compound  method  remark  result
surface step Mo(OH)* + H* → Mo* + H₂O* on the Mo(111) surface  harmonic transition-state theory on optB88-vdW//rev-vdW-DF2  the same calculation in rev-vdW-DF2 missed its lab check on barriers; the saddle is only one stage's, and another may be higher; DFT didn't follow the whole path  log10 of the forward rate constant in s⁻¹ (200 °C, per site at unit coverages) -6.4; log10 of the forward rate constant in s⁻¹ (300 °C, per site at unit coverages) -3.0; log10 of the forward rate constant in s⁻¹ (400 °C, per site at unit coverages) -0.5; log10 of the backward rate constant in s⁻¹ (300 °C, per site at unit coverages) 9.6
CH₃C(CH₂)CHC(CH₂)CH₂ + O → CH₃C(CH)CHC(CH₂)CH₂ + OH reaction with all species adsorbed on Ru(101̄5)  harmonic transition-state theory on RPBE//rev-vdW-DF2  -  log10 of the forward rate constant in s⁻¹ (200 °C, per site at unit coverages) -10.6; log10 of the forward rate constant in s⁻¹ (300 °C, per site at unit coverages) -6.5; log10 of the forward rate constant in s⁻¹ (400 °C, per site at unit coverages) -3.6; log10 of the backward rate constant in s⁻¹ (300 °C, per site at unit coverages) -1.6
the reaction Ti(N(CH3)2)2Cl2* + H* → Ti(N(CH3)2)2Cl* + HCl* on Al-terminated γ-TiAl(110)  harmonic transition-state theory on rev-vdW-DF2  this method missed its lab check on barriers  log10 of the forward rate constant in s⁻¹ (200 °C, per site at unit coverages) -11.3; log10 of the forward rate constant in s⁻¹ (300 °C, per site at unit coverages) -6.9; log10 of the forward rate constant in s⁻¹ (400 °C, per site at unit coverages) -3.8; log10 of the backward rate constant in s⁻¹ (300 °C, per site at unit coverages) 6.4
ring cleavage of surface-bound cyclo[C(C)CCHCHCH] to give the open-chain species CCHCHCHCC* on Rh(211)  harmonic transition-state theory on r²SCAN+rVV10//rev-vdW-DF2  the same calculation in rev-vdW-DF2 missed its lab check on barriers; the slab's lower magnetic state isn't used  log10 of the forward rate constant in s⁻¹ (200 °C) 5.8; log10 of the forward rate constant in s⁻¹ (300 °C) 7.2; log10 of the forward rate constant in s⁻¹ (400 °C) 8.1; log10 of the backward rate constant in s⁻¹ (300 °C) 3.1